Computed values

Calculations on an isolated neutral Ca–Sr atom pair (lowest-energy electronic solution found, vs. two non-interacting atoms) with scalar-relativistic MP2 (remark: not checked against measurements) yield an interaction energy (2.6 Å apart) of 2.892 eV, an interaction energy (2.8 Å apart) of 2.173 eV, an interaction energy (3 Å apart) of 1.380 eV, an interaction energy (3.25 Å apart) of 0.713 eV, an interaction energy (3.5 Å apart) of 0.311 eV and an interaction energy (3.75 Å apart) of 0.084 eV. With RPBE-D3//r2SCAN+rVV10, we obtain for O₃ adsorbed on an amorphous HfO₂ surface carrying 6.7 F per nm² (molecular adsorption, coverage 0.84 nm⁻²) (remark: not checked against measurements; the gap nearly closes, so it's sensitive to the cell and method; one small patch, and a learned potential made the glass; the surface is metastable, as it has a lower form) an adsorption energy (negative if bound) of -0.47 eV. With ωB97M-V//ωB97X-D3(BJ), we obtain for electron-impact ion-pair formation from gas-phase GaH(AsH₃) producing GaH⁻ and AsH₃⁺ (remark: not checked against measurements) a thermochemical threshold energy at 0 K of 9.81 eV. Calculations on the elementary step CH₂CHCHNC* → CH₂CHCH* + CN* on Ni-terminated δ-phase Ni₂Si(100) (b < a < c setting) with rev-vdW-DF2 yield a N-C distance in the transition state (breaking bond) of 1.88 Å, a magnitude of the transition state's imaginary frequency (rigid slab) of 402 cm-1, a net Bader charge on the adsorbate in the transition state of -0.72 e and a zero-point correction to the forward barrier of -0.08 eV. With transition-state theory on r2SCAN+rVV10, we obtain for the reaction Si-O + H2 → Si-H + H-O of one molecule with one Si-O bond in amorphous organosilicate dielectric (SiCOH) averaging 0.33 methyl groups per silicon atom (simulated as Si₃₀C₁₀O₅₅H₃₀) (attack at the Si of one SiO4 unit, 1.6 Å bond taken as typical, leaving O shared by 2 Si with a bridging angle of 164°) (remark: not checked against measurements; the glass is a bond-switching model; no tunnelling or back reaction) a log10 of the prefactor in s⁻¹ (including the zero-point term, 900 °C) of 10.8. With transition-state theory on r2SCAN+rVV10, we obtain for the reaction [C2H3O2]* + HfCl4 → Cl* + [C2H3O2]HfCl3* at a full inhibitor layer of acetic acid (bound by AcOH → C2H3O2* + ½ H2; 7.2 per nm²) on Pt (111), bare (in-plane cell area 1.67 nm², pressure of the gas 10 Pa) (remark: not checked against measurements; an inhibitor lifts off the surface, over an unknown barrier; an unconfirmed saddle; includes a rearrangement of the surface; the product can fall back, so it assumes a further step that takes 1 s; with estimated vibrations) a log10 of the net rate per site in s⁻¹, ignoring competing reactions (150 °C) of 4.1, a log10 of the net rate per site in s⁻¹, ignoring competing reactions (250 °C) of 2.2 and a log10 of the net rate per site in s⁻¹, ignoring competing reactions (350 °C) of -0.1. With r2SCAN+rVV10, we obtain for one Au atom on an ideal, vacancy-free GaSe ML membrane (freestanding) (at the first-order saddle point of the penetration path) a distance from the sheet's mid-plane of 3.38 Å, a Bader charge of Au of -0.17 e, a Hirshfeld moment of Au of 0.29 μB, a net spin moment of 1 μB, a shortest Au-Se distance of 2.45 Å and a shortest Au-Ga distance of 2.48 Å. Calculations on gaseous GeH2(OMe2) (name: (dimethyl ether)dihydridogermanium) with ωB97M-V//ωB97X-D3(BJ) yield a Ge 4p share of the extra electron's orbital in the fragmented anion of 99 % and a root-mean-square radius of the extra electron's orbital in the fragmented anion of 2.0 Å. Calculations on an ordered alloy formed by replacing 1 out of every 16 Si atoms with Sb in Si (Fd3̄m) (neutral Si₁₅Sb supercell, space group F4̄3m, uniaxial tension along [111], all other stress components relaxed) with r2SCAN yield a true tensile stress (at 15% tensile strain) of 16.5 GPa, a true tensile stress (at 16.2% tensile strain) of 16.6 GPa, a true tensile stress (at 17.5% tensile strain) of 16.5 GPa and a true tensile stress (at 20% tensile strain) of 16.1 GPa. With a collision-limit estimate on ωB97M-V//PBE0-D3(BJ), we obtain for the gas-phase reaction Si(CH2tBu)(NMe2)3 → Si(NMe2)3 + CH2tBu (remark: not checked against measurements) a log10 of an upper bound on the high-pressure rate constant in s⁻¹ (200 °C) of -19.9, a log10 of an upper bound on the high-pressure rate constant in s⁻¹ (300 °C) of -12.6 and a log10 of an upper bound on the high-pressure rate constant in s⁻¹ (400 °C) of -7.5. With r2SCAN on r2SCAN+rVV10 geometries, we obtain for a C atom (bonded to O and 2 C, and to O of the surface) of intact adsorbed hexafluoroacetylacetone (enol) on hydroxylated monoclinic ZrO2(-111), with 4.5 bridging OH per nm² (coverage 0.75 per nm²) (remark: at best metastable, as a reacted form is lower; a bond of the surface opens) a Bader charge of C (ground state) of 1.13 e, a Bader charge of C (with the core hole, counting its charge) of -0.01 e and an adsorbate's gain of Bader electrons with the core hole (which overstates the charge transfer) of 0.56. With optB88-vdW//rev-vdW-DF2, we obtain for H adatom on Mo(321) precovered with 9.0 Cl atoms per nm² (in-plane cell area 1.11 nm²) (remark: the same calculation in rev-vdW-DF2 missed its lab check on clean surfaces) a formation energy (against H2(g)) of -0.38 eV and a change in adsorption energy from the clean surface (positive if weaker) of 0.37 eV. Calculations on ring-opening reaction of cyclo[C(CHC)CCHCHCCH(O)]* to adsorbed CCHCHCC(CHC)CHO over Ru(101̄5) with harmonic transition-state theory on RPBE//rev-vdW-DF2 yield a log10 of the forward rate constant in s⁻¹ (200 °C) of 5.8, a log10 of the forward rate constant in s⁻¹ (300 °C) of 7.1, a log10 of the forward rate constant in s⁻¹ (400 °C) of 8.1 and a log10 of the backward rate constant in s⁻¹ (300 °C) of -1.3. With r2SCAN+rVV10, we obtain for a free-standing (010) film of 6 cation layers cut from polar orthorhombic (Pca21) Hf0.5Zr0.5O2 (polar axis c, Hf and Zr in alternate planes, with 1 × (O replaced by 2 F) on each face per 27 Å² cell) (remark: not checked against measurements) a surface stress along the cell's 5.06 Å edge (positive if tensile) of -1.26 N/m, a surface stress perpendicular to the cell's 5.06 Å edge (positive if tensile) of 1.01 N/m and a magnitude of the shear surface stress along the cell's 5.06 Å edge of 0.71 N/m. Calculations on an O atom (bonded to 3 In and 1 Ga; 3.06 Å from the defect) at an O vacancy (charge +2; the missing O was bonded to 2 In and 1 Zn; nearest metals In at 2.2 Å, Zn at 2.5 Å, Ga at 2.9 Å, In at 3.4 Å and Zn at 3.5 Å) in amorphous phase of InGaZnO₄ (3 K/ps quench) with LAK on r2SCAN geometries (remark: such values missed their lab check; a learned potential made the glass) yield a quadrupole coupling C_Q of ¹⁷O of 2.04 MHz. Calculations on gaseous IrH(CO) (name: carbonylhydridoiridium) with ωB97M-V//ωB97X-D3(BJ) yield a ground-state spin multiplicity of 1. With PBE0-D3(BJ)/SMD//B3LYP-D4, we obtain for the aqueous cleavage of the Si-O bond of Si(OH)3-OSi(OH)3 (a cluster model of SiO2) by OH⁻ (3 further explicit waters, etchant at 1 mol/L, an alternative to the lowest path found, associative path) (remark: this method missed its lab check) a Gibbs energy barrier at 25 °C (largest rise from the reactants or any minimum reached first) of 63.6 kJ/mol. With r2SCAN + Boltzmann transport with a constant relaxation time, we obtain for NbO (Pm-3m) (r2SCAN structure) (remark: this method missed its lab check on Hall coefficients for a constant mean free path; the mean Hall coefficient's sign depends on the scattering that is assumed) an ordinary weak-field Hall coefficient at 295 K (negative if electron-like) of 0.151 ×10⁻¹⁰ m³/C. Calculations on H₂O on clean Ta(110) (coverage 0.81 per nm², reacted: split into OH (on Ta) and H (on Ta), 1 O-H bond opened) with vdW-DF2 (remark: the same calculation in r2SCAN+rVV10 missed its lab check; other products may be lower) yield a reactive adsorption energy from the gas (negative if exothermic) of -2.77 eV. With HSE06, we obtain for a Si dangling bond (backed by two Si and one Ge, a centre of the Pb family) near the interface of SiO2 on Si0.75Ge0.25(001) strained to Si (0.9 Å into the Si0.75Ge0.25 from interface 1, total charge 0, reaction: Si-H + H2O → Si-OH + H2) (remark: one path at one site in one model; an end point may not be fully relaxed; the reactants have a lower arrangement; not checked against measurements) a forward barrier of 1.42 eV and a reaction energy (final less initial state) of -0.37 eV. With r2SCAN+rVV10, we obtain for an interstitial of Ga within the atomic layer of free-standing single-layer GaS (remark: such values missed their lab check) a transition level above valence band (+2/+1) of -0.90 eV, a transition level below conduction band (+2/+1) of 3.70 eV and a transition level relative to the vacuum level (+2/+1) of -7.39 eV. Calculations on a substitutional N impurity at the O site in zircon (ZrSiO₄) (charge 0, spin 1/2, about Cs symmetry, nucleus: O with 1 Si at 1.63 Å and 2 Zr at 2.13 to 2.29 Å, 2.86 Å from the atom with the most spin, mean of 2 alike) with HSE06 yield a principal ¹⁷O hyperfine value (smallest in size) of -0.67 MHz, a principal ¹⁷O hyperfine value (middle in size) of -0.77 MHz, a principal ¹⁷O hyperfine value (largest in size) of -5.79 MHz and a core-polarization part of the isotropic ¹⁷O hyperfine coupling of 1.11 MHz. With transition-state theory on HSE06-D3(BJ)//r2SCAN+rVV10, we obtain for the reaction O-H* + Hf(NO3)4 → O-Hf(NO3)3* + HNO3 at a full inhibitor layer of acetic acid (bound by AcOH + OH* → C2H3O2* + H2O; 3.4 per nm²), less one molecule per cell, on OH-terminated amorphous SiO₂ (4.1 OH nm⁻²) (in-plane cell area 1.45 nm², pressure of the gas 10 Pa) (remark: not checked against measurements; one patch of a glass that a learned potential made; the slab has a lower form; with estimated vibrations) a log10 of the net rate per site in s⁻¹, ignoring competing reactions (150 °C) of 2.8, a log10 of the net rate per site in s⁻¹, ignoring competing reactions (250 °C) of 1.8 and a log10 of the net rate per site in s⁻¹, ignoring competing reactions (350 °C) of 1.0. Calculations on the reaction [CH3O]* + Ru(EtCp)2 → EtCp* + [CH3O]Ru(EtCp) (Ru(EtCp)2 = bis(ethylcyclopentadienyl)ruthenium) at a full inhibitor layer of trimethoxy(phenyl)silane (bound by SiPh(OMe)3 → SiC8H11O2* + CH3O*; 1.1 per nm²) on clean TiN(100) (in-plane cell area 1.78 nm², pressure of the gas 10 Pa) with transition-state theory on rev-vdW-DF2//r2SCAN+rVV10 (remark: not checked against measurements; no saddle was found; the products lie above the transition state; with estimated vibrations) yield a log10 of the reaction probability per collision (250 °C) of -34.8.